DFT results

With r²SCAN, we obtain for La8Ti2Nb2W12O51 [P-3, No. 147] (wavelength: 633, thickness: 10) a minimum plasma energy over polarizations of 0.05 eV, a plasma frequency anisotropy ωp,mid/ωp,max along the principal axes of 1, an energy width ΔE of the transparent range above the lowest plasmon resonance of 1.77 eV, a reflectance at 633 nm of 22 %, a plasmonic quality factor −ε1/ε2 at 633 nm of 0.16 and a CIE 1976 lightness (L*) of 27. Calculations on Ag2SnTeS2 [Imm2, No. 44] with r²SCAN+rVV10 yield a calculated band gap of 0.34 eV. With HSE, we obtain for dichromium pentoxide [C2/c, No. 15] a calculated min. direct gap of 0.14 eV. Calculations on Zn5Be4Fe3Si6O24 [P1, No. 1] with r²SCAN+U, quasi-harmonic to first order yield a mean linear thermal expansivity α (r2SCAN+U, T = 300 K) of 2.2 10⁻⁶/K, a mean linear thermal expansion coefficient from 300 to 1000 K calculated with r2SCAN+U of 4.0 10⁻⁶/K, an average Grüneisen parameter at 300 K (r2SCAN+U) of 0.37 and a product of volumetric thermal expansion coefficient and isothermal bulk modulus at 300 K (r2SCAN+U) of 0.91 MPa/K. With HSE, we obtain for SnGe2O6 [P4_2/mnm, No. 136] a calculated min. direct gap of 3.21 eV and a calculated band gap in the presence of spin-orbit coupling of 3.22 eV. With revTPSS, we obtain for Mg4RhCu [P6222] a cell volume per atom of 17.9 A^3/atom. Calculations on Tb2Al [Pnma, No. 62] with r²SCAN yield a bulk modulus K of 56 GPa. With HSE, we obtain for chromous fluoride [Pbcn, No. 60] (remark: without scattering by spins) a κph(300 K) along a from HSE06 Boltzmann transport calculations of 5.22 W/m·K, a κ_lat along the b axis at 300 K from the phonon Boltzmann equation in HSE06 of 8.75 W/m·K, a c-axis lattice thermal conductivity at 300 K from the Boltzmann transport equation with HSE06 of 1.55 W/m·K, an average isotopically pure lattice thermal conductivity at 300 K (BTE, HSE06) of 5.18 W/m·K and a lattice thermal conductivity along the most conductive direction at 300 K from the Boltzmann transport equation with HSE06 of 8.75 W/m·K. Calculations on ReNiB [Pnma, No. 62] with r²SCAN yield a bulk modulus K of 343 GPa. Calculations on NaLi2Sn [Fm-3m, No. 225] (compare: mixture) with RPBE yield a RPBE equilibrium volume of 21.73 A^3/atom and a RPBE enthalpy of formation ΔHf at 0 K of -0.270 eV atom⁻¹. Calculations on niobium trisulphide-I [P-1, No. 2] with r²SCAN+rVV10 yield a mass per unit volume of 4.09 g/cc, a signed distance to the hull of all other phases (positive above) of 21 meV/atom and a cohesive energy of the solid of 4.95 eV atom⁻¹. Experimentally, NbS3 (P-1) has a density of 4.143 g/cm³ (distorted ZrSe3 type). Calculations on SrMg(TeO3)2 [Pnma, No. 62] with r²SCAN yield a r2SCAN electronic dielectric constant of 3.20.